amorphous SiO2 with 4.1 OH per nm², band of the Si-O stretch of OH bonded to Si (mixed with the bend of OH bonded to Si; the higher in wavenumber of 2 such; one mode per cell) at the reacting site before the step O-H* + O-SiH3* → (O)2SiH2* + H2 (earlier: SiH3(NiPr2) binds at O-H and loses NiPr2 as HNiPr2), 1.5 nm² cell; rev-vdW-DF2 (remark: such values missed their lab check in r2SCAN+rVV10; one small patch, and a learned potential made the glass); harmonic frequency: 966 cm^-1
otherwise H-passivated Si(001)-(2×1) surface, band of the Si-Si stretch of SiH3 bonded to Si (one mode per cell) at the reacting site after the step Si2H6(g) → Si2H5* + H* (at the two atoms of one dimer (bare Si and bare Ge)), cell area 2.4 nm²; rev-vdW-DF2 (remark: the product may have lower forms); harmonic frequency: 427 cm^-1
β-Si₃N₄ [P6₃/m], H interstitial defect, charge -1, Cs symmetry, local vibrational mode: the highest of 3; HSE06 at r2SCAN's lattice; harmonic vibrational frequency: 2069 cm^-1